DFT results

With harmonic transition-state theory on RPBE//rev-vdW-DF2, we obtain for RhO(chd)* → Rh(chd)* + O* on the Rh(211) surface (chd: 1,3-cyclohexadiene) (remark: an adsorbate's ring lies on the surface, and has nearly left its metal) a log10 of the forward rate constant in s⁻¹ (200 °C) of 10.7, a log10 of the forward rate constant in s⁻¹ (300 °C) of 11.0 and a log10 of the forward rate constant in s⁻¹ (400 °C) of 11.3.

Calculations on the reaction (CH3)2NNH2* → CH3N(CH2)NH2* + H* on Ir(111) precovered with 1.9 hfac per nm² (1.61 nm² cell, hfac: hexafluoroacetylacetonate) with harmonic transition-state theory on RPBE//rev-vdW-DF2 (remark: may be too fast, as any rise to the separated fragments isn't counted) yield a log10 of the forward rate constant in s⁻¹ (200 °C) of 4.8, a log10 of the forward rate constant in s⁻¹ (300 °C) of 6.2 and a log10 of the forward rate constant in s⁻¹ (400 °C) of 7.2.

With harmonic transition-state theory on RPBE//rev-vdW-DF2, we obtain for the bond-breaking step (CH3)2NNH2* → CH3N(CH2)NH2* + H* on chlorine-precovered ruthenium (0001), 5.9 Cl nm⁻² (slab area 1.02 × 10⁻¹⁴ cm² per cell) (remark: may be too fast, as any rise to the separated fragments isn't counted) a log10 of the forward rate constant in s⁻¹ (200 °C) of 2.9, a log10 of the forward rate constant in s⁻¹ (300 °C) of 4.5 and a log10 of the forward rate constant in s⁻¹ (400 °C) of 5.6.